DFT results

compound; case; theory; remark; result
amorphous InGaZnO4 with 6.9 OH groups/nm²; F atom (bonded to Si, and to In of the surface) of intact adsorbed SiF4, coverage 0.86 per nm²; r²SCAN on r²SCAN+rVV10 geometries; "one small patch, and a learned potential made the glass; the surface is metastable, as it has a lower form; a bond of the surface opens"; "F Bader charge (ground state) -0.83 e; F Bader charge (core-hole state, incl. hole charge) -0.06 e; adsorbate Bader electron gain in the core-hole state (overstates charge transfer) 0.18"
2×1-reconstructed Si(100) slab with both atoms of every dimer singly H-terminated; "F atom (in C4F5; bonded to C; F-C 1.31 Å; one of 4 alike) of reacted hexafluorobutadiene (split into C4F5 (on Si) and F (on Si)), coverage 0.85 per nm²"; r²SCAN on r²SCAN+rVV10 geometries; other products may be lower; "F Bader charge (ground state) -0.66 e; F Bader charge (core-hole state, incl. hole charge) 0.07 e; adsorbate Bader electron gain in the core-hole state (overstates charge transfer) 0.15; max–min spread in initial-state F 1s chemical shifts among like atoms 0.24 eV"